zirconium(IV) sulfide (P21/m); HSEsol; theoretical minimum direct energy gap: 1.936 eV
Hf2Mo3VC6 (P3m1); PET-OMAD-S (machine-learned potential); compression modulus: 278 GPa
zincblende gallium(III) antimonide (F-43m), +1.2% biaxial strain in the (111) plane; DFT-r2SCAN; lattice parameter along the a axis: 6.172 Å; volumetric mass density: 5.411 g/cm3; average nearest-neighbor distance: 2.658 Å; distance from gallium to the closest atom in its first coordination shell: 2.658 Å; first-shell Ga bond distance (max.): 2.677 Å; lattice strain Δd/d0 of the (111) planes: -0.534 %; vs experimental value: unstrained GaSb (F-43m): density = 5.6137 g/cm³ (single crystal, 298 K); unstrained GaSb (zincblende, F-43m): a = 6.12 Å (293 K)
CdPbF6 (R-3); DFT-r2SCAN; volumetric mass density: 5.770 g/cm3; average nearest-neighbor distance: 2.095 Å; lattice parameter along the a axis: 5.309 Å; lattice parameter c: 15.34 Å; ⟨d⟩ from the Cd site to its 6 NNs: 2.222 Å
Rb2SBr4 (I4/mmm); evGW0@PBEsol; theoretical bandgap: 4.47 eV
InGa2AlP4 (I-42m); DD-RSH-CAM; theoretical bandgap: 2.29 eV
YScInN3 (P3m1), -2% biaxial strain in the (0001) plane; DFT-r2SCAN; lattice strain Δd/d0 of the (0001) planes: 1.055 %
Fr2SeS2 (Cmc21); rMS-RPBEl; conduction-band effective mass: 0.78 mₑ
Ga4AlInN2As4 (P1); r²SCAN+rVV10 (remark: doubtful: it includes the strain energy of another functional's geometry); ΔE_mix vs. Cm Ga2AlNAs2 and Cm Ga2InNAs2: 6.534 meV atom⁻¹
YCuZnAl (R3m), on the lattice of CaCuZnAl; DFT-r2SCAN; electron-phonon resistivity at 300 K: 26.3 μΩ-cm
Sc8Zr2LiZn (I4/mmm); MACE-MPA-0 (machine-learned potential); compression modulus: 50 GPa
Hf2InN (R3m); revTPSS; average DOS within approximately ±0.2 eV of the Fermi level: 0.353 states/eV per atom; avg. Fermi velocity vF: 4.968 10⁵ m/s; total energy with respect to the P63/mmc structure: 14.81 meV atom⁻¹